Calculated properties

r2SCAN gives the (102) face of LaAsTe in Pnma (remark: may be polar) a surface energy per unit area of 0.68 J m-2.
r2SCAN predicts that Ba24Nb15O60(SeO4) in R3m has a mass per unit volume of 5.32 g/cm3, a formation energy with respect to competing phases of 37 meV per atom and a cohesive energy of 6.25 eV/atom.